Calculated properties

- Sr2CaF6 [Immm, no. 71]: SevenNet-0 (machine-learned potential) Debye temperature from elastic wave velocities 380.1 K